Calculated properties

cluster of 5 Mo atoms on the clean β-Si3N4(0001) surface, most favorable adsorption geometry found, cluster unreacted with the surface / r2SCAN+rVV10 (remark: this method missed its lab check; the intact adatom is only metastable; the surface is metastable, as it has a lower form; the flat form isn't level) / energy per atom to break the cluster up completely into isolated adatoms on the surface: -0.18 eV
Au3 adsorbed on single-layer 1T-PtSe2, most favorable adsorption geometry found, cluster unreacted with the surface / DFT (PBEsol) (remark: the same calculation in r2SCAN+rVV10 missed its lab check) / energy per atom to break the cluster up completely into isolated adatoms on the surface: 0.64 eV / detachment energy of one atom to an isolated adatom: 1.13 eV / E_form per atom (vs. bulk metal): 1.39 eV / Eb = (E_slab + n E_atom − E_cluster/slab)/n: 2.34 eV
a 4-atom Al cluster on bare TaC(100), lowest form found, unreacted with the surface / r2SCAN+rVV10 (remark: this method missed its lab check) / energy per atom to break the cluster up completely into isolated adatoms on the surface: 0.32 eV / detachment energy of one atom to an isolated adatom: 0.49 eV / E_form per atom (vs. bulk metal): 0.07 eV / Eb = (E_slab + n E_atom − E_cluster/slab)/n: 3.67 eV / energy required to break up into separate 2- and 2-atom clusters on the surface: 0.22 eV
Sn_3 on clean RuO2(110), most favorable adsorption geometry found, cluster unreacted with the surface / r2SCAN+rVV10 (remark: this method missed its lab check; the slab's magnetism may be an artefact) / energy per atom to break the cluster up completely into isolated adatoms on the surface: -0.25 eV / Eb = (E_slab + n E_atom − E_cluster/slab)/n: 3.99 eV
4-atom Mn cluster on hydroxylated monoclinic HfO2(-111), with 2.3 terminal OH and 2.3 bridging OH per nm², most favorable adsorption geometry found, cluster unreacted with the surface / HSE06+D3(BJ)//r2SCAN+rVV10 (remark: the same calculation in r2SCAN+rVV10 missed its lab check; rests on an intact structure that is metastable against reacting with the surface) / energy per atom to break the cluster up completely into isolated adatoms on the surface: 0.58 eV / Eb = (E_slab + n E_atom − E_cluster/slab)/n: 1.56 eV / energy required to break up into separate 2- and 2-atom clusters on the surface: 0.28 eV
cluster of 4 Mg atoms on a MoTe2 monolayer, most favorable adsorption geometry found, cluster unreacted with the surface / r2SCAN+rVV10 (remark: this method missed its lab check) / energy per atom to break the cluster up completely into isolated adatoms on the surface: 0.40 eV / E_form per atom (vs. bulk metal): 1.07 eV / Eb = (E_slab + n E_atom − E_cluster/slab)/n: 0.75 eV / energy required to break up into separate 2- and 2-atom clusters on the surface: 0.84 eV
a 3-atom Pd cluster on α-cristobalite SiO2(101) with 2.4 OSiMe3 and 2.4 OH per nm², lowest form found, unreacted with the surface / r2SCAN+rVV10 (remark: this method missed its lab check; may include a change of the surface itself; an atom lies within the surface; rests on an intact structure that is metastable against reacting with the surface; the flat form isn't level) / energy per atom to break the cluster up completely into isolated adatoms on the surface: 0.30 eV / detachment energy of one atom to an isolated adatom: 0.62 eV / Eb = (E_slab + n E_atom − E_cluster/slab)/n: 2.18 eV